Computed values

RPBE run on Ir-terminated Ir/Pt bilayer on Ag(111) with an imposed strain of −2% at T = 50 °C and P = 100 Pa finished: Ea(O + H) = 1.39 eV, barrier for the reaction of OH with atomic hydrogen = 0.79 eV